DFT results

Experimentally, Ti (P63/mmc) has a work function of 4.16 eV (thermionic). At the PBEsol level, the (001) face of fcc Ti (t_film = 10.3 Å) shows a work function of 4.11 eV.
At the PBE+D3(BJ) level, a two-dimensional crystal of WSSe [P-3m1] (4-layer slab) shows a mean distance to the nearest neighbour of 2.453 Å, a height between the outermost atoms of 22.07 Å and a mean spacing of the layers of 6.286 Å.
At the r2SCAN+D3(BJ) level, a two-dimensional crystal of Sb3GaSe4Te2 [Cm] (2-layer slab) shows a calculated smallest direct gap of 0.504 eV.
At the PBE level, ordered Zr0.5Ti0.5PtSi2 [Pm] shows a lattice constant a of 5.259 Å, a lattice constant b of 4.056 Å and a lattice constant c of 5.750 Å.